| Formula | Symmetry | Functional | Result |
|---|---|---|---|
| Zr2AuZn | Cmmm | MS-PBEl | density of states N(E) averaged over approximately EF ± 0.2 eV 0.868 states/eV per atom; mean Fermi speed 4.715 10⁵ m/s |
| monoclinic BaAgI2Br | C2, No. 5 | PET-OMat-S (machine-learned potential) | K0 15 GPa |